Calculated properties

Calculations on Si on the As site (SiAs) in tetragonal La<sub>2</sub>Ir<sub>4</sub>AsP<sub>3</sub> [P-4m2, tetragonal] (1/4 substitution) with vdW-DF3-opt1 (remark: doubtful: it includes the strain energy of another functional's geometry) yield a ΔE<sub>sub</sub> of -0.85 eV.

With r2SCAN+D3(BJ), we obtain for a free-standing 2D crystal of monoclinic Pt<sub>3</sub>TeS<sub>2</sub>Se<sub>3</sub> [Cm, monoclinic] (3 layers thick) (remark: doubtful) an EA of 4.32 eV.

Calculations on In substituting for Ge (site 2 of 3) in IrGe4 [P3121] (1 in 24) with r2SCAN+rVV10 yield an electronic DOS in a window of about ±0.4 eV centered on the Fermi energy of 0.235 states/eV per atom.

With HSE06 hybrid DFT, we obtain for the neutral N vacancy (VN) (site 3 of 3) in trigonal Ga<sub>5</sub>AlN<sub>5</sub>As [P3, trigonal] (relative to the pure elements, supercell of 36 atoms) (remark: doubtful: it includes the strain energy of another functional's geometry) an E<sub>f</sub> of 3.10 eV.

Calculations on monoclinic Pt<sub>2</sub>Co<sub>4</sub>NiIr<sub>3</sub>Al<sub>10</sub> [Cm, monoclinic] with r2SCAN meta-GGA yield an electronic DOS in a window of about ±0.4 eV centered on the Fermi energy of 0.239 states/eV per atom, a spin polarisation near the Fermi level of 39.75 % and a maximum local spin moment of 1.298 μB.

With MACE-MPA-0 (machine-learned potential), we obtain for Pb on the W site (PbW) in 2H-tungsten disulfide (1/8 substitution) (remark: doubtful: it includes the strain energy of another functional's geometry) a ΔE<sub>sub</sub> of 5.73 eV.

Calculations on the neutral Al vacancy (VAl) in a sheet of GaAlSe<sub>3</sub> (periodic cell with 60 atoms) with HSE06 hybrid DFT (remark: doubtful) yield an ionisation energy of 6.26 eV.

With LDA+SOC, we obtain for hexagonal Fe<sub>3</sub>As [P6<sub>3</sub>/mmc, hexagonal] a net magnetization of 1.74 μ_B/atom.